DFT results

Calculations on S_{N} in alpha-Si3N4 (Wyckoff position 6c, coordinated by 3 Si at an average distance of 1.73 Å) with r2SCAN (remark: this charge state isn't settled) yield a nearest-neighbor S-Si distance (charge state -2) of 2.13 Å, a displacement of S from the lattice site in charge state -2 of 1.81 Å, a nearest-neighbor S-Si distance (charge state -3) of 2.25 Å and a displacement of S from the lattice site in charge state -3 of 1.94 Å.
Calculations on S_{N} in Si2ON2 (space group Cmc21, #36) with r2SCAN yield a nearest-neighbor S-Si distance (charge state -1) of 2.06 Å, a displacement of S from the lattice site in charge state -1 of 2.00 Å, a nearest-neighbor S-Si distance (charge state -2) of 2.23 Å, a displacement of S from the lattice site in charge state -2 of 1.80 Å, a nearest-neighbor S-Si distance (charge state -3) of 2.26 Å and a displacement of S from the lattice site in charge state -3 of 2.11 Å.